At the rMS-RPBEl level, rhombohedral BaBiO$_{3}$ (R$\bar{3}$) (uniaxially strained by -0.8% along [0001]) shows a calculated bandgap energy of 0.0 eV.